Calculated properties

diamond cubic Si (space group Fd-3m), Bi on Si's site next to Bi on Si's site, charge 0, atom: Bi with 3 Si at 2.64 to 2.65 Å and 1 Bi at 3.19 Å, part of the defect / HSE06 ΔSCF on r2SCAN geometries (remark: such values missed their lab check, which had only other elements; one k-point can split like atoms by about 0.3 eV; the frozen core may make Bi's shifts too large) / core-level Bi 4f binding-energy shift (relative to Bi on Si's site at charge +1): -0.96 eV